clean Cu(111) surface, one impact of a neutral 25 eV O atom, incident perpendicular to a 0 K slab, targeted 0.1 Å from the uppermost Cu atom, undeflected path passing 0.10 Å from a top Cu atom and 1.36 Å from one 2.1 Å below the top, depths positive below and negative above the uppermost host atom; r2SCAN molecular dynamics (remark: one trajectory, not a mean); distance from the projectile to its nearest atom (at 24.8 fs) 2.99 Å
manganese-doped HfO<sub>2</sub>, antipolar orthorhombic phase (Pbca), 6.25% of cation sites doped, 3.12% of oxygen sites vacant as compensation, unstressed, disorder represented by a single Hf<sub>30</sub>Mn<sub>2</sub>O<sub>62</sub> quasirandom cell; r2SCAN+rVV10 (remark: not checked against measurements); calculated band gap (counting any defect levels) 2.2 eV
bare monoclinic ZrO2(-111), reaction Zr* + Hacac(g) → Zr(acac)* + H* (on O) at a top Zr atom (originally bonded to 6 O), 1.33 nm² cell; rev-vdW-DF2//r2SCAN+rVV10 (remark: not checked against measurements); reaction energy of the ligand's uptake -2.25 eV
diamond (carbon), O<sub>C</sub>, charge state -2; HSE06 (partly with r2SCAN force constants) + T-matrix (remark: not checked against measurements; from a small supercell, whose images affect the defect strongly); resonant phonon-scattering frequency 8.2 THz
a regular C-C bond with added H near the interface of SiO2 on the polar faces of 4H-SiC (model 4), 1.1 Å into the 4H-SiC from interface 1, the Si face, (0001), of 4H-SiC against SiO2; HSE06 (remark: one site in one model; the defect moves or rebonds away from this site); net spin moment (charge state -1) 0.00 μB; length of the H atom's shortest bond, to C (charge state -1) 1.095 Å; intrinsic atomic orbital (IAO) charge of the H atom (charge state -1) 0.16 e
the reaction TaBr5* + AlI3* → AlBrI3* + TaBr4* on Al-terminated Al3Ta(110); rev-vdW-DF2 (remark: this method missed its lab check; further bonds break past the saddle); activation barrier from the separately adsorbed reactants 0.67 eV
an O vacancy with added F near the interface of amorphous HfO2 on amorphous InGaZnO4, 1.9 Å into the amorphous HfO2 from interface 1; HSE06 (remark: one site in one model; includes a wider rearrangement of the stack; a lower structure may be missing; not checked against measurements); passivation reaction energy (negative if exothermic) exchanging atoms with F2 molecules (Fermi level at mid-gap of amorphous InGaZnO4) -2.08 eV; passivation reaction energy (negative if exothermic) from HF, releasing 1/2 H2 (Fermi level at mid-gap of amorphous InGaZnO4) 0.83 eV
S/h-BN (one atom on a pristine free-standing monolayer); transition-state theory on HSE06-D3(BJ) on r2SCAN+rVV10 geometries (remark: not checked against measurements; bonds of the sheet break open; the atom probably desorbs more easily than it passes; rough, by a factor of ten or more; no tunnelling); log10 of the rate of crossing the barrier through the sheet in s⁻¹ (from where it lands, 25 °C) -104.6; log10 of the rate of crossing the barrier through the sheet in s⁻¹ (from where it lands, 400 °C) -39.7
reaction of SiH<sub>3</sub>N(CH<sub>3</sub>)<sub>2</sub> with HI to form SiH<sub>3</sub>I and HN(CH<sub>3</sub>)<sub>2</sub> in the gas phase; PBE0-D3(BJ)//ωB97X-D3(BJ) (remark: the same calculation in ωB97M-V missed its lab check on activation energies); transition-state enthalpy at 298 K (relative to the separated reactants, singlet path, step 2 of 2) -32.5 kJ/mol
(101) surface of α-cristobalite SiO<sub>2</sub> with a single-silanol density of 4.9 nm⁻², C atom (in C4H13N2OZr; bonded to 3 H and N; C-N 1.47 Å; one of 3 alike) of the adsorbed product of the step O-Zr(NMe2)3* + H2O → O-Zr(NMe2)2(OH)* + HNMe2 (earlier: Zr(NMe2)4 binds at O-H and loses NMe2 as HNMe2), θ = 0.61 nm⁻²; PBEsol ΔSCF on r2SCAN+rVV10 geometries (remark: its lab check passed, but had no case like this; the product may have lower forms); core-level C 1s binding energy (from the vacuum level of the adsorbate-free surface, calibrated to one measured line) 291.01 eV
zinc-blende GaAs [F-43m], Sb on Ga's site, charge +2, no free-carrier scattering, 1e20 defects/cm³; PBEsol (partly with r2SCAN force constants) + T-matrix and Boltzmann transport (remark: the same calculation in r2SCAN missed its lab check on dopants that give free carriers; the defect's scattering is probably a little low; the change in the bonds probably reaches beyond the atoms calculated; from a small supercell, whose images affect the defect strongly); mean phonon-defect scattering rate (0.5 THz) 0.015 ns⁻¹; mean phonon-defect scattering rate (1 THz) 0.33 ns⁻¹; mean phonon-defect scattering rate (1.5 THz) 3.2 ns⁻¹; mean phonon-defect scattering rate (2 THz) 35 ns⁻¹; mean phonon-defect scattering rate (3 THz) 20 ns⁻¹; mean phonon-defect scattering rate (4 THz) 13 ns⁻¹
amorphous HfF4, reaction Hf(CH3)* + F* + CH4(g) → Hf(CH3)2* + HF(g) at a top Hf atom (originally bonded to 6 F), 1.39 nm² cell; r2SCAN+rVV10 (remark: not checked against measurements; one site of one small amorphous model); reaction energy of the ligand's uptake 2.47 eV
Si<sub>0.5</sub>Ge<sub>0.5</sub>(100)-(2×1):H surface (initially one H per dimer atom) with HCl added at a coverage of 2.4 nm⁻², recoil ejection of GeH2 from the surface, 1.22 nm² cell, 0 K, one simulation of a 5.174 eV kick along the outward normal to the whole GeH<sub>2</sub> unit, which is anchored by 2 Ge-Ge bonds and whose Ge sits 3.11 Å below the top atom; r2SCAN molecular dynamics; greatest force pulling the GeH2 back 3.23 eV/Å; rise of the GeH2 at the greatest force 0.910 Å; angle of its flight from the normal (as the GeH2 comes clear) 9 degrees; kinetic energy of its lateral motion (as the GeH2 comes clear) 0.01 eV; kinetic energy of its rotation and vibration (as the GeH2 comes clear) 0.07 eV; kinetic energy of the slab (as the GeH2 comes clear) 0.79 eV
polar orthorhombic (Pca2_1) Hf<sub>0.5</sub>Zr<sub>0.5</sub>O<sub>2</sub>, Y on 3.12% of cation sites, Gd on 3.12% of cation sites, compensating O vacancies on 1.56% of O sites, σ = 0, Hf<sub>15</sub>Zr<sub>15</sub>YGdO<sub>63</sub> SQS (one configuration), lowest path found for P reversal of 32 f.u., no constraint on the path; PBEsol (remark: not checked against measurements); switching barrier 40.2 meV per formula unit
gallium monophosphide (GaP), Ga<sub>i</sub>, charge 0, spin 1/2, about Cs symmetry, nucleus: P with 4 Ga at 2.30 to 2.38 Å, 2.3 Å from the atom with the most spin; HSE06 (remark: this charge is never the stable one; the state is in doubt); net spin on the atom (in its Voronoi cell) 0.063 electrons; net s spin on the atom (in its PAW sphere) 0.007 electrons; net p spin on the atom (in its PAW sphere) 0.025 electrons; net d spin on the atom (in its PAW sphere) 0.004 electrons
wurtzite GaN with Zn on 4.17% of the cation sites and Hf on 4.17% of the cation sites, stress-free, one quasi-random Ga44Zn2Hf2N48 cell; LDA (remark: not checked against measurements); electromechanical coupling kt² 2.1 %